zinc-blende CdTe, migration of the K interstitial, +1 charge state; hybrid DFT (HSE06) (remark: this method missed its lab check); migration energy for three-dimensional diffusion: 0.96 eV
Rb2ThF6 (space group P-62m), O on F's site, site 3f at 0.22 0 0; r²SCAN with HSE06 band edges; full width at half maximum of the emission band at 300 K for electron capture at charge 0: 0.83 eV
alpha-AlF3, Ta_i; r²SCAN with HSE06 band edges; E(0/-1) - E_VBM: 9.25 eV; E_CBM - E(0/-1): 1.26 eV; E(-1/-2) - E_VBM: 9.38 eV; E_CBM - E(-1/-2): 1.13 eV
EuZnGe (space group P63/mmc), (10-12) surface, ending in ZnGe over 2 Eu; DFT (r2SCAN); Zn surface-atom displacement along the outward normal, referenced to the slab center: -0.18 angstrom; Ge surface-atom displacement along the outward normal, referenced to the slab center: -0.24 angstrom
PtTe (space group R-3m), dilute In solute; r²SCAN+rVV10 (remark: it replaces Te); enthalpy of solution at saturation: 1.19 eV; solute-induced volume change: -1.3 Å³ per solute atom
rutile SnO2, V_Sn–Sb_Sn center; hybrid DFT (HSE06) (remark: Sb_Sn–v_Sn can rearrange into a lower defect; shallow levels aren't counted); most negative stable charge state: -3 e
anorpiment (As2S3) (space group P-1), H_i; hybrid DFT (HSE06); E(+1/0) - E_VBM: 1.47 eV; E_CBM - E(+1/0): 1.16 eV; E(0/-1) - E_VBM: 1.64 eV; E_CBM - E(0/-1): 1.00 eV
CuPt-ordered InGaAs2 (01-18) (space group R3m), top layer InGaAs, then As, from the bulk band edges; hybrid DFT (HSE06); IP: 5.02 eV
Ge8Se7S (space group P-1), Se vacancy, site 2i at 0.39 0.41 0.65, in the growth that favours it most; r²SCAN+rVV10 with HSE06 band edges (remark: further charges may be stable); charge-state +2 formation energy (EF at the VB maximum): 1.08 eV; charge-state +1 formation energy (EF at the VB maximum): 1.58 eV; charge-state 0 formation energy (EF at the VB maximum): 1.88 eV
InGaN2 (space group I-42d), (101) surface, ending in half a plane of N over In; DFT (r2SCAN); surface energy γ: 2.27 J m-2
monoclinic ZrO2, Hf_Zr–Ge_Zr center; hybrid DFT (HSE06); E(+1/0) - E_VBM: 0.59 eV; E_CBM - E(+1/0): 4.62 eV; E(0/-2) - E_VBM: 3.70 eV; E_CBM - E(0/-2): 1.50 eV
barium magnesium fluoride Ba2Mg3F10 (space group C2/m), S_F, Wyckoff position 4i (0.37, 0, 0.26), at the chemical potential limit that most favours the defect; r²SCAN with HSE06 band edges (remark: further charges may be stable); midgap formation energy: 3.05 eV